First-principles data

We ran GGA-PBE on Mn₂CuScS₄ (space group P4/mmm) and found that its cell volume per atom is 16.1 Å3/atom.